Compound	Symmetry	Case	Theory	V/N [Å3/atom]
CoIr4	I4/m	-	MACE-MPA-0 (machine-learned potential)	13.8
SrAg2Se2	P-3m1	-	HSE06 hybrid DFT	25.0
Hg2SnTe4Zn	R3m	-	DFT-LDA	34.3
HfMoInN	P-3m1	-	MACE-MPA-0 (machine-learned potential)	16.0
MoS3	Imma	biaxial ε∥ = -1%, (001) plane	r²SCAN+SOC	19.2
C2Ge6PbSi7	Imm2	-	r2SCAN meta-GGA	18.9
AlBiInSb	Pmm2	biaxial ε∥ = -2.4%, (010) plane	PET-OMAD-S+D3(BJ) (machine-learned potential)	31.1
MgScSe2	R-3m	-	vdW-DF3-opt2	20.3
BCa2Pt	R3m	-	SevenNet-l3i5 (machine-learned potential)	23.4
InAl3Sb4	R3m	-	r2SCAN meta-GGA	30.8
Al3Au4Sn	Im-3m	-	r2SCAN meta-GGA	17.9
SSeTe2Ti2	P3m1	-	DFT-LDA	21.9